Simulation summary

A Zn atom occupying a Ga lattice site (Zn_Ga) (site 1 of 3) in AlGa3N3P (Pm, no. 6) (sublattice concentration 1/12) was studied in DFT-LDA (remark: doubtful), where its cell spin magnetic moment equals 0.074 μB and its maximum atom-resolved spin moment equals 0.008 μB. Within r2SCAN meta-GGA, an In atom occupying a Ti lattice site (In_Ti) (5-fold site) in Ti2HfGeO8 (Cm, no. 8) (sublattice concentration 1/6) is found to have a cell spin magnetic moment of 1 μB and a maximum atom-resolved spin moment of 0.818 μB. An In atom occupying a Si lattice site (In_Si) in Cu2SrSiS4 (I-42m, no. 121) (sublattice concentration 1/4) was studied in WC (remark: doubtful: the moment doesn't fit the electron count, so bands are partly filled on this k-mesh), where its cell spin magnetic moment equals 0.812 μB and its maximum atom-resolved spin moment equals 0.052 μB. Within r2SCAN+rVV10, a Pd atom occupying a Bi lattice site (Pd_Bi) (site 2 of 2) in Bi2SrO4 (C2/m, no. 12) (Pd doping level: 12.5%) is found to have a cell spin magnetic moment of 1 μB and a maximum atom-resolved spin moment of 0.396 μB. A Bi atom occupying a Se lattice site (Bi_Se) (site 2 of 4) in SiSe2 (P21/c, no. 14) (sublattice concentration 1/16) was studied in rVV10, where its cell spin magnetic moment equals 1 μB and its maximum atom-resolved spin moment equals 0.290 μB. Within r2SCAN meta-GGA, a neutral vacant Ga site (Va_Ga) in Al2GaSc2N5 (Imm2, no. 44) (simulation box of 50 atoms) is found to have a cell spin magnetic moment of 3 μB and a maximum atom-resolved spin moment of 0.642 μB. Within TASK, a Pb atom occupying a Li lattice site (Pb_Li) in ordered Cs1.5Li1.5As (R-3m, no. 166) (sublattice concentration 1/12) is found to have a cell spin magnetic moment of 1.002 μB and a maximum atom-resolved spin moment of 0.234 μB. Bi substituting for Te in Na3TeH (Pm-3m) (1 in 8) was studied in r2SCAN meta-GGA, where its cell spin magnetic moment equals 1 μB and its maximum atom-resolved spin moment equals 0.496 μB. A neutral interstitial H atom (H_i) in ordered CaSe0.8Te0.2 (I4/m, no. 87) (simulation box of 30 atoms) was studied in DFT (PBEsol), where its cell spin magnetic moment equals 1 μB and its maximum atom-resolved spin moment equals 0.359 μB. A neutral vacant N site (Va_N) (site 2 of 3) in Al2B4N5As (R3, no. 146) (simulation box of 48 atoms) was studied in DFT (PBEsol), where its cell spin magnetic moment equals 1 μB and its maximum atom-resolved spin moment equals 0.104 μB. Within DFT-LDA, a neutral Ba vacancy in BaMnRhP2 (I-4m2) (25-atom cell) (remark: doubtful) is found to have a cell spin magnetic moment of 0.002 μB and a maximum atom-resolved spin moment of 0.001 μB. A neutral vacant N site (Va_N) (4-fold site) in ZrGeSiN4 (I212121, no. 24) (simulation box of 28 atoms) was studied in r2SCAN meta-GGA, where its cell spin magnetic moment equals 1 μB and its maximum atom-resolved spin moment equals 0.074 μB. A Ga atom occupying a Zn lattice site (Ga_Zn) in stannite ZnCu2SiS4 (sublattice concentration 1/4) was studied in HSE06 hybrid DFT (remark: doubtful), where its cell spin magnetic moment equals 0.500 μB and its maximum atom-resolved spin moment equals 0.157 μB. A neutral Lu interstitial (Lu_i) in LuFr3F6 (I4/m, no. 87) (simulation box of 30 atoms) was studied in HSE06 hybrid DFT (remark: doubtful), where its cell spin magnetic moment equals 0.259 μB and its maximum atom-resolved spin moment equals 0.015 μB. A neutral vacant K site (Va_K) (14-fold site) in LiK2BO3 (C2, no. 5) (simulation box of 28 atoms) was studied in optB88-vdW, where its cell spin magnetic moment equals 1 μB and its maximum atom-resolved spin moment equals 0.164 μB. MnMg11B4N12 (Cm, no. 8) (small pair separation) was studied in r2SCAN meta-GGA, where its cell spin magnetic moment equals 8 μB and its maximum atom-resolved spin moment equals 3.902 μB. A substitutional Er impurity at the Sn site in ilmenite CdSnO₃ (#148) (1/8 substitution) was studied in r2SCAN meta-GGA, where its cell spin magnetic moment equals 4 μB and its maximum atom-resolved spin moment equals 3.268 μB. Te substituting for Si in diamond cubic Si (Fd-3m) (1 in 54) was studied in r2SCAN+rVV10 (remark: doubtful: the moment doesn't fit the electron count, so bands are partly filled on this k-mesh), where its cell spin magnetic moment equals 1.348 μB and its maximum atom-resolved spin moment equals 0.045 μB. Within r2SCAN meta-GGA, a Bi atom occupying a vanadium lattice site (Bi_V) in ilmenite-type VCuO3 (R-3, no. 148) (sublattice concentration 1/8) is found to have a cell spin magnetic moment of 2 μB and a maximum atom-resolved spin moment of 0.391 μB. A Nb atom occupying a Sn lattice site (Nb_Sn) (site 2 of 3) in Sn3HfS8 (Pm, no. 6) (sublattice concentration 1/6) was studied in AK13 (remark: doubtful: the moment doesn't fit the electron count, so bands are partly filled on this k-mesh), where its cell spin magnetic moment equals 0.785 μB and its maximum atom-resolved spin moment equals 0.641 μB. A neutral vacant Au site (Va_Au) in AlAuS2 (P42/m, no. 84) (simulation box of 32 atoms) was studied in DFT (PBEsol) (remark: doubtful: the moment doesn't fit the electron count, so bands are partly filled on this k-mesh), where its cell spin magnetic moment equals 0.853 μB and its maximum atom-resolved spin moment equals 0.176 μB. Bi substituting for Mn in Ca2MnO3 (P-3m1) (1 in 4) was studied in TPSS (remark: doubtful: the run may have ended in a false, metastable or unconverged electronic or spin state), where its cell spin magnetic moment equals 4 μB and its maximum atom-resolved spin moment equals 1.045 μB. A neutral vacant Sc site (Va_Sc) in VTi2ScO6 (R3, no. 146) (simulation box of 40 atoms) was studied in HSE06 hybrid DFT, where its cell spin magnetic moment equals 13 μB and its maximum atom-resolved spin moment equals 2.492 μB. Within DFT (PBEsol), a neutral vacant Al site (Va_Al) (4-fold site) in theta-Al2O3 (simulation box of 30 atoms) is found to have a cell spin magnetic moment of 3 μB and a maximum atom-resolved spin moment of 0.609 μB. Within DFT (PBEsol), an Ag atom occupying a Mo lattice site (Ag_Mo) in rocksaline MoMgN2 (sublattice concentration 1/8) (remark: doubtful: the moment doesn't fit the electron count, so bands are partly filled on this k-mesh) is found to have a cell spin magnetic moment of 1.749 μB and a maximum atom-resolved spin moment of 0.301 μB. A Hf atom occupying a Ba lattice site (Hf_Ba) in tetragonal BaO2 (I4/mmm, no. 139) (sublattice concentration 1/16) was studied in AM05 (remark: doubtful: the cells may differ in a second way, such as a distortion that only some of them made, so their differences needn't come from the stated change), where its cell spin magnetic moment equals 2 μB and its maximum atom-resolved spin moment equals 0.445 μB. A Sc atom occupying a Nb lattice site (Sc_Nb) (3-fold site) in hexagonal perovskite Nb4Ba5O15 (sublattice concentration 1/4) was studied in r2SCAN meta-GGA, where its cell spin magnetic moment equals 2 μB and its maximum atom-resolved spin moment equals 0.632 μB. A vanadium atom occupying a Te lattice site (site 3 of 3) in monoclinic As2Te3 (sublattice concentration 1/18) was studied in RS-DDH (remark: doubtful: the k-mesh, or the interpolation on it, may be too coarse), where its cell spin magnetic moment equals 1 μB. A Si atom occupying an As lattice site (Si_As) in CaSrRb2As2 (P-4m2, no. 115) (sublattice concentration 1/8) was studied in DFT (PBEsol), where its cell spin magnetic moment equals 1 μB. Within r2SCAN meta-GGA, a Zr atom occupying an Ag lattice site (Zr_Ag) in AlAgS2 (P3m1, no. 156) (sublattice concentration 1/9) is found to have a cell spin magnetic moment of 3 μB and a maximum atom-resolved spin moment of 0.983 μB. A neutral vacant Se site (Va_Se) in ZrHf2S4Se2 (P-3m1, no. 164) (simulation box of 36 atoms) was studied in DFT-LDA (remark: doubtful: the moment doesn't fit the electron count, so bands are partly filled on this k-mesh), where its cell spin magnetic moment equals 1.519 μB and its maximum atom-resolved spin moment equals 0.374 μB. Within r2SCAN+rVV10, a neutral interstitial O atom (O_i) in AlCrLa3S7 (P63, no. 173) (simulation box of 24 atoms) is found to have a cell spin magnetic moment of 8 μB and a maximum atom-resolved spin moment of 3.512 μB.